Calculated properties

| Crystal | Symmetry | System | Theory | Remark | Result |
|---|---|---|---|---|---|
| a 5-layer stack of BN in Ab Ca Ac Cb Bc stacking | - | sites lettered from the bottom, anions in capitals | LDA | not checked against measurements; the LDA lacks long-range dispersion | interlayer binding energy (per interface) 10.16 meV/Å² |
| gas-phase ion-pair formation e⁻ + Mn(allyl)2 → Mn(allyl)⁺ + allyl⁻ + e⁻ | - | - | B2GP-PLYP-D3(BJ)//ωB97X-D3(BJ) | not checked against measurements; a ground state's spin is unsure; spin-contaminated | thermochemical threshold energy at 0 K 8.44 eV |
| SiH$_{3}$Cl adsorbed on the silicon-terminated (021) face of the C49 polymorph of TiSi$_{2}$ (a axis shortest, b axis longest) | - | - | rev-vdW-DF2 | - | zero-point energy change on adsorption 0.01 eV; net Bader charge on the adsorbate -0.17 e; work function change on adsorption (one adsorbate per 1.36 nm²) 0.19 eV; highest harmonic wavenumber of the adsorbate 2193 cm-1 |
| gas-phase electron-impact dissociative ionization e + TiF$_{3}$(OH) → TiF$_{2}$(OH)⁺ + F + 2e | - | - | r2SCAN-D4//ωB97X-D3(BJ) | not checked against measurements | thermochemical threshold energy at 0 K 14.35 eV |
| diamond cubic silicon | No. 227 | (Au$_\text{Si}$ + B$_\text{Si}$) complex, charge +1, spin 1/2, about C3v symmetry, nucleus: Si with 4 Si at 2.35 to 2.36 Å, 5.74 Å from the atom with the most spin, mean of 3 alike | HSE06 | sensitive to the k-mesh; the isotropic part lacks core polarization | principal ²⁹Si hyperfine value (smallest in size) -3.75 MHz; principal ²⁹Si hyperfine value (middle in size) -3.97 MHz; principal ²⁹Si hyperfine value (largest in size) -8.75 MHz |
| Ru (0001), bare | - | tricarbonyl(trimethylenemethane)ruthenium adsorbed on a full inhibitor layer of butylphosphonic acid (bound by BuPO3H2 → PC4H10O3* + ½ H2; 5.7 per nm²), less one molecule per cell,, 1.57 nm² cell, gas at 10 Pa | transition-state theory on optB88-vdW//r2SCAN+rVV10 | not checked against measurements; the reference layer relaxed to a lower form; with estimated vibrations | log10 of the equilibrium fractional coverage by the intact molecule, ignoring reactions (250 °C) -8.6 |
| B(OMe)3 adsorbed on α-cristobalite SiO2(101) with 4.9 single silanols per nm² | - | coverage 0.61 per nm², intact | HSE06-D3//r2SCAN+rVV10 | the same calculation in r2SCAN+rVV10 missed its lab check | adsorption energy (negative if bound) -0.94 eV |
| the gas-phase dissociative electron attachment e⁻ + P(OMe) → P⁻ + OCH3 | - | - | PBE0-D3(BJ)//ωB97X-D3(BJ) | not checked against measurements | thermochemical threshold energy at 0 K 2.45 eV |
| Ti(NH$_{2}$)I$_{3}$ adsorbed on the N/Ti-terminated TiN(100) surface | - | - | rev-vdW-DF2 | - | net Bader charge on the adsorbate -0.67 e; work function change on adsorption (one adsorbate per 1.07 nm²) 1.01 eV; highest harmonic wavenumber of the adsorbate 3437 cm-1 |
| gas-phase reaction Hf(N(CH3)2)3Cp + Si(NH2)4 → Hf(NHSi(NH2)3)(N(CH3)2)2Cp + HN(CH3)2 | - | second reactant: a molecular model of an amino group; surface modeled: silicon nitride | transition-state theory with Eckart tunneling on r2SCAN-D4//ωB97X-D3(BJ) | not checked against measurements; another of the model's groups binds in the highest saddle, which may lie too low; overstated, as the saddle lies below the reactants | log10 of the rate constant in cm³ molecule⁻¹ s⁻¹ (100 °C, high-pressure limit) -18.1; log10 of the rate constant in cm³ molecule⁻¹ s⁻¹ (200 °C, high-pressure limit) -17.9; log10 of the rate constant in cm³ molecule⁻¹ s⁻¹ (300 °C, high-pressure limit) -17.8; log10 of the rate constant in cm³ molecule⁻¹ s⁻¹ (400 °C, high-pressure limit) -17.6 |
| a-InGaZnO (In:Ga:Zn = 5:1:3) with one O atom replaced by N | - | at an O site originally bonded to Zn at 2.06 Å, In at 2.09 Å, In at 2.12 Å, In at 2.46 Å | HISS | a learned potential made the glass; not checked against measurements, and a related check on crystals missed; a single hole may be bound too weakly; one site in one model | effective correlation energy U 0.55 eV |
| Al$_{2}$SiO$_{5}$ in the amorphous state | - | reaction Al-O + HF → Al-F + H-O of one molecule with one Al-O bond, at one 1.7 Å bond picked for a low transition state and for a low product, with the attacked Al bonded to 4 O, and the leaving O to 2 Al at an angle of 126° to the bond, before the molecule comes | r2SCAN+rVV10 | a learned potential made the glass | Bader charge of the attacked Al 2.48 e; Bader charge of the leaving O -1.62 e |